Computed values

Task: estimate the PBEsol result for hydrogen atoms inserted at random interstitial positions in CuAl$_{2}$ (I4/mcm, #140) (concentration of 11.9 per 100 host sites).
Answer: g(E$_{F}$), electronic density of states per atom at the Fermi level 0.25 states/(eV atom)

Q: What does r2SCAN with semicore states give for an O atom (bonded to 2 In, 1 Ga and 1 Zn at 1.98 to 2.34 Å) in a-InGaZnO$_{4}$ (cooling rate 270 K/ps) (undefected host, quenched structure no. 6) (remark: such values missed their lab check; a learned potential made the glass)?
A: The nuclear quadrupole coupling constant C_Q of ¹⁷O is 1.42 MHz.

Task: estimate the a collision-limit estimate on ωB97M(2)//PBE0-D3(BJ) result for the gas-phase reaction [Cu(OiPr)]2 → 2 Cu(OiPr) (remark: not checked against measurements).
Answer: log₁₀ of the upper-bound high-pressure-limit rate coefficient in s⁻¹ at 200 °C -7.8, log₁₀ of the upper-bound high-pressure-limit rate coefficient in s⁻¹ at 300 °C -3.1 and log₁₀ of the upper-bound high-pressure-limit rate coefficient in s⁻¹ at 400 °C 0.2

Q: What does rev-vdW-DF2 give for the CH$_{3}$N(C)CH$_{2}$CH(CH$_{3}$)O + O → CH$_{3}$N(C)CH$_{2}$CH(CH$_{2}$)O + OH reaction with all species adsorbed on Ni(111) (remark: not checked against measurements)?
A: The reaction energy for separately adsorbed reactants and products is 0.81 eV.

Q: What does LDA give for w-Al$_{0.83}$Sc$_{0.17}$N:Y with Y at 8.33% of cation sites (no applied stress, one SQS realization with cell contents Al$_{36}$Sc$_{8}$Y$_{4}$N$_{48}$) (remark: the same calculation in r2SCAN+rVV10 missed its lab check)?
A: The electromechanical coupling coefficient k_t² is 17.8 %.

Q: What does r2SCAN-D4//PBE0-D3(BJ) give for the gas-phase reaction [ZnCl(NEt2)]2 → 2 ZnCl(NEt2) (remark: not checked against measurements)?
A: The enthalpy of dissociation at 298 K is 162.1 kJ mol⁻¹.

Task: estimate the r2SCAN result for a stack of monoclinic HfO2(010) between TiN(001) electrodes with 3.7 more O per nm² (interface number 2) (remark: one small model of the interface; the same calculation in HSE06 failed its lab check on electron barriers).
Answer: hole barrier height from the Fermi level to the oxide VBM 2.87 eV

Task: estimate the RPBE on rescaled PBEsol geometries result for the (5 $\bar{1}$ 1) facet of RuAl (Pm$\bar{3}$m, #221) (unreconstructed, vicinal to Al-ended (100), third lowest-energy edge termination in PBEsol at midway chemical potentials, whose least coordinated atom is Al with 7 neighbours, with 1 fewer Al atom per period than the crystal and its terraces would have) (remark: not checked against measurements).
Answer: workfunction 3.8 eV

Q: What does PBEsol ΔSCF on r2SCAN+rVV10 geometries give for an O atom (bonded to 3 Ru of the surface; one of 2 alike) of reacted RuO4 (split into O2Ru (on Ru) and 2 × O (on Ru)) on Ru(0001), with a quarter layer of O in hcp hollows (2×2) (coverage 0.99 per nm²) (remark: not checked against measurements; other products may be lower)?
A: The O 1s CLS vs. Ru-bonded O in gas-phase RuO$_{4}$ (WF of the adsorbate-free surface added) is -3.79 eV.

Task: estimate the transition-state theory on r2SCAN+rVV10 result for the etch step *MoOCl2 + *Cl → MoOCl3(g) (the Mo is an adatom, and takes Cl from the terrace) on Mo(110) with a terrace Cl density of 5.4 per nm² (1.12 nm² supercell) (remark: not checked against measurements; a structure isn't fully relaxed; the products lie above the transition state; the saddle may be that of another motion).
Answer: log10 of the rate constant (s⁻¹) from an intermediate at 25 °C 6.1, log10 of the rate constant (s⁻¹) from an intermediate at 250 °C 8.9 and log10 of the rate constant (s⁻¹) from an intermediate at 600 °C 10.4

Q: What does HSE06 give for an N vacancy near the pseudomorphic Al$_{0.25}$Ga$_{0.75}$N/GaN(0001) interface (distance from interface 1 1.6 Å, within GaN, (0001) Ga-face in contact with Al$_{0.25}$Ga$_{0.75}$N) (remark: one site in one model; shallow levels aren't counted)?
A: The q(E$_{F}$ = E$_{VBM}$), GaN is 3 e and the stable charge state for the Fermi level at the GaN conduction band minimum is -1 e.

Q: What does r2SCAN-D4//ωB97X-D3(BJ) give for the gas-phase ion-pair dissociation e⁻ + CF$_{2}$Br$_{2}$ → CF$_{2}$Br⁺ + Br⁻ + e⁻ (remark: not checked against measurements)?
A: The thermodynamic threshold (T = 0 K) is 7.74 eV.

Q: What does r2SCAN+rVV10 give for SiHCl$_{3}$ adsorbed on F-terminated Si(100)-(2×1) with one F per dimer atom (coverage 0.85 per nm², reacted: split into SiHFCl2 (with F from the surface, unbound) and Cl (on Si), 1 Si-Cl bond opened) (remark: not checked against measurements; other products may be lower)?
A: The reaction energy for chemisorption from the gas, with reaction at the surface (negative = exothermic) is -0.72 eV.

Q: What does transition-state theory on rev-vdW-DF2//r2SCAN+rVV10 give for the reaction Ru(chd)(CO)3 → Ru(chd)(CO)2* + CO (Ru(chd)(CO)3 = tricarbonyl(1,3-cyclohexadiene)ruthenium) at a full inhibitor layer of acetylacetone (enol) (bound by Hacac + NH2* → C5H7O2* + NH3; 3.4 per nm²) on amorphous Si3N4 with 4.3 NH2 and 4.3 NH per nm² (1.16 nm² cell, gas at 10 Pa) (remark: not checked against measurements; from a constrained structure, not a true saddle; its edge-sharing tetrahedra may be unusually reactive; one patch of a glass that a learned potential made; the final products' energy is unknown; the slab has a lower form; with estimated vibrations)?
A: The lg(r$_{net}$ / s⁻¹) per site, competing pathways excluded, T = 150 °C is -62.7, the lg(r$_{net}$ / s⁻¹) per site, competing pathways excluded, T = 250 °C is -50.8 and the lg(r$_{net}$ / s⁻¹) per site, competing pathways excluded, T = 350 °C is -42.8.

Task: estimate the r2SCAN result for missing O atom near the interface of amorphous HfO$_{2}$ with amorphous Al$_{2}$O$_{3}$ (4.2 Å from interface 2 in a-Al$_{2}$O$_{3}$, coordinated by 3 Al, E$_{F}$ at the a-HfO$_{2}$ VBM, chemical potential referenced to O$_{2}$ molecules) (remark: one site in one model; a nearby site is lower; a lower state of another sort isn't counted; a lower structure may be missing; not checked against measurements).
Answer: formation energy of the defect with charge q = +2 0.82 eV

Task: estimate the r2SCAN+rVV10 result for perovskite-structured CaZrO$_{3}$ ((110)-oriented film under 0% biaxial strain, space group P$\bar{1}$, pseudocubic setting with a ≤ b) (remark: not checked against measurements).
Answer: a-axis lattice constant 3.995 Å, lattice constant b 4.004 Å, lattice constant c 3.999 Å, volume per formula unit 63.95 Å^3, avg. ∠M–X–M (X = anion linking MX₆ octahedra) 145.0 degrees and maximum deviation of the cell angles from 90° 1.0 degrees

Q: What does HSE06 give for aluminum on the gallium site in alpha-GaN?
A: The only stable charge state is 0.00 e.

Q: What does HSE06 give for wurtzite-structure AlN containing 12.5 at.% calcium and 12.5 at.% titanium relative to total cations (no applied stress, one SQS realization with cell contents Al$_{36}$Ca$_{6}$Ti$_{6}$N$_{48}$)?
A: The static dielectric constant in the c-plane, strain-clamped is 9.48 and the static dielectric constant parallel to c at constant strain, ε$_{∥}$^S is 11.49.

Task: estimate the CCSD(T)//PBE0-D3(BJ) result for the gas-phase reaction Al(C2H5)2Cl → AlH(C2H5)Cl + C2H4 (remark: the same calculation in ωB97M-V missed its lab check).
Answer: molar enthalpy of reaction at 298 K 119.2 kJ mol⁻¹

Task: estimate the CCSD(T)//ωB97X-D3(BJ) result for the gas-phase dissociative electron attachment e⁻ + ZrOF2 → ZrOF + F⁻ (remark: not checked against measurements).
Answer: thermodynamic threshold (T = 0 K) 3.17 eV

Q: What does transition-state theory on r2SCAN+rVV10 give for bis(tert-butylimido)bis(dimethylamido)molybdenum adsorbed on a full inhibitor layer of 3-hexyne (bound by hexyne → C6H9* + ½ H2; 2.8 per nm²) on clean TiN(100) surface (surface cell area 1.78 nm²) (remark: not checked against measurements; its electronic state is in doubt; with estimated vibrations)?
A: The base-10 logarithm of the rate constant for desorption of the intact molecule in s⁻¹ at 150 °C is 11.7.

Task: estimate the r2SCAN result for amorphous Ta$_{75}$Si$_{25}$ (without spin polarization) (remark: not checked against measurements; a learned potential made the glass; rough, from one cell).
Answer: bulk modulus 210 GPa

Q: What does RPBE//r2SCAN+rVV10 give for the etch step (*O)2SiF2 + ClF3(g) → (*O)SiF3 + *OClF2 (ClF3 breaking the Si-O back bond; once the site has reacted with 1 HF) on (101) surface of α-cristobalite SiO$_{2}$ with 4.9 fluorine atoms per square nanometer (cell area 1.63 nm²) (remark: r2SCAN+rVV10 missed its lab check on barriers; a lower path may exist; other bonds change too)?
A: The E$_{a}$,rev is 0.85 eV.

Task: estimate the r2SCAN with HSE06 band edges result for interstitial Mg in tetragonal BaTiO3 (P4mm) (remark: the perfect host is probably unstable at 0 K; a lower state may be missing; a further charge may be stable).
Answer: highest stable defect charge state 2 e and minimum stable charge q$_{min}$ 0.00 e

Q: What does HSE06 on r2SCAN geometries give for an O atom (bonded to 3 In and 1 Ga; 3.78 Å from the defect) at interstitial H (charge -1; as H on metal; nearest metals Zn at 1.8 Å, In at 1.8 Å, Ga at 2.3 Å, Zn at 2.6 Å and In at 3.5 Å) in a-In–Ga–Zn–O with cation ratio In:Ga:Zn = 3:1:2 (remark: such values missed their lab check; a learned potential made the glass; usually not the lowest form at this charge)?
A: The nuclear quadrupole coupling constant C_Q of ¹⁷O is 2.47 MHz.

Q: What does HSE06 on r2SCAN geometries give for an added Mg atom in a-Al$_{2}$SiO$_{5}$ (mean over the most stable site of each cell) (remark: not checked against measurements; a learned potential made the glass; a charge between them is left out, as it didn't stay on the guest)?
A: The (2+/0) level relative to the valence band maximum is 4.17 eV.

Task: estimate the RPBE at r2SCAN's lattice result for phosphorus on the zinc site in wurtzite ZnO (charge +3, C3v symmetry, local vibrational mode: the 2nd highest of 3 found about its light atoms, mainly a stretch of O-P) (remark: its lab check passed, but had no case like this; further local modes may be missing).
Answer: ν$_{harm}$ 909 cm-1

Task: estimate the optB88-vdW//r2SCAN+rVV10 result for the reaction O-H* + Ru(tmm)(CO)3 → O-Ru(CO)3(tmm·H)* (Ru(tmm)(CO)3 = tricarbonyl(trimethylenemethane)ruthenium) at a full inhibitor layer of pyridine (bound by pyridine + H* → C5H6N*; 1.4 per nm²) on OH-terminated amorphous TiO$_{2}$ (4.1 OH nm⁻²) (surface cell area 1.46 nm²) (remark: not checked against measurements; one patch of a glass that a learned potential made; the reference layer relaxed to a lower form).
Answer: E(adsorbed products) − E(separated reactants) -0.69 eV

Q: What does ωB97M-V//PBE0-D3(BJ) give for the gas-phase reaction GaH2(tBu) → GaH + isobutane (remark: not checked against measurements)?
A: The reaction enthalpy change, ΔH$_{rxn}$ (298 K) is 27.6 kJ mol⁻¹, the Δ$_{r}$G (298 K, 1 bar) is -7 kJ mol⁻¹, the Δ$_{r}$G (500 K, 1 bar) is -30 kJ mol⁻¹ and the Δ$_{r}$G (700 K, 1 bar) is -53 kJ mol⁻¹.

Q: What does r2SCAN-D4//ωB97X-D3(BJ) give for the gas-phase reaction MoOCl4 + C6H5OH → Mo(OC6H5)(OH)Cl4 (second reactant: a molecular model of a phenolic hydroxyl; surface modeled: an oxidised carbon mask, or a resist) (remark: not checked against measurements)?
A: The enthalpic barrier at 298 K from infinitely separated reactants along the singlet reaction path is 70.4 kJ mol⁻¹.

Task: estimate the ωB97X-D3(BJ) result for gaseous TaCl4(OAc)⁺ (doublet, cation of: (acetato)tetrachlorotantalum).
Answer: shortest Ta–Cl bond length (central atom to ligand) 2.227 Å, longest Ta–Cl distance from the central atom to a ligand 2.467 Å, shortest Ta–O bond length (central atom to ligand) 2.025 Å, longest Ta–O distance from the central atom to a ligand 2.136 Å, minimum Cl-Ta-Cl angle 64 degrees and largest ∠Cl–Ta–Cl 157 degrees

Task: estimate the r2SCAN+rVV10//rev-vdW-DF2 result for CH$_{3}$CHOH/Ir(111) (remark: the same calculation in rev-vdW-DF2 missed its lab check).
Answer: E$_{f}$ [CH$_{4}$(g)/H$_{2}$O(g)/H$_{2}$(g) reference] 1.11 eV